Q: What does B2GP-PLYP-D3(BJ)//ωB97X-D3(BJ) give for the gas-phase dissociative electron attachment e⁻ + Cu(acac)(PF3) → Cu(acac)⁻ + PF3 (acac: acetylacetonato) (remark: not checked against measurements)?
A: The thermodynamic threshold energy at 0 K is 1.32 eV.

Q: What does PBE0-D3(BJ) on r2SCAN+rVV10 geometries give for the reaction Si-Si + NH3 → Si-NH2 + H-Si of one molecule with one Si-Si bond in amorphous Si40C44H60 (SiC:H, [H] = 42 at.%) (attack on one representative Si center with 1 H, 1 C and 2 Si neighbors, breaking its 2.33 Å bond to Si with 3 C and 1 Si neighbors at 99°, 103° and 114° to that bond) (remark: barely checked against measurements; the glass is a bond-switching model; other bonds change too; probably about 0.2 eV too low, to judge by coupled cluster on molecules)?
A: The activation barrier ΔE‡ referenced to the molecule's most stable precursor state at the bond is 1.64 eV.

Task: estimate the RPBE//rev-vdW-DF2 result for the bond scission of adsorbed CH3CH(CH3)NCHCNC(CH2)CH3 that gives CH3CH(CH3)NCHCNC(CH2)CH2* and H* on nickel (111).
Answer: forward activation barrier from the adsorbed reactant 0.66 eV

Q: What does DFT (r2SCAN) give for an Ge atom occupying an Ru site in amorphous Ru50Ta50 (averaged over sites) (remark: a learned potential made the glass)?
A: The Bader charge on the Ge atom is -0.45 e, the Bader volume of Ge is 15.1 Å³, the magnetic moment per Ge atom is 0.0 μB and the separation of the germanium atom from its closest neighbor is 2.48 Å.

Task: estimate the ωB97X-D3(BJ) result for the transition structure for gas-phase silyl-group transfer between RhCl(CO)2 and SiH4 to form Rh(SiH3)(CO)2 and HCl (singlet pathway).
Answer: incipient H–Cl bond distance 1.45 Å and MBO(H···Cl) for the bond being formed 0.58

Task: estimate the HSE06 on r2SCAN geometries result for a Zn atom (bonded to 4 O; 3.97 Å from the defect) at interstitial H (charge -1; as H on metal; nearest metals Zn at 1.6 Å, Zn at 1.8 Å, Zn at 1.8 Å, Zn at 2.5 Å and Zn at 3.3 Å) in indium zinc oxide (amorphous, 1 In per 3 Zn) (remark: such values missed their lab check; a learned potential made the glass; usually not the lowest form at this charge).
Answer: ⁶⁷Zn quadrupole coupling constant (C_Q) 20.2 MHz

Task: estimate the PBE0-D3(BJ)//ωB97X-D3(BJ) result for the reaction SnClI3(g) + e⁻ → SnI3⁻(g) + Cl(g) (remark: not checked against measurements).
Answer: thermodynamic threshold energy at 0 K -0.48 eV

Q: What does hybrid DFT (HSE06) give for W_In point defect close to the interface of amorphous HfO2 on amorphous In3GaZn2O8 (at a depth of 3.0 Å in amorphous In3GaZn2O8 from interface 1) (remark: one site in one model; shallow levels aren't counted)?
A: The energetically favored charge state with the Fermi level at the top of the valence band of amorphous In3GaZn2O8 is 3 e and the stable defect charge for the Fermi level at the bottom of the conduction band of amorphous In3GaZn2O8 is 2 e.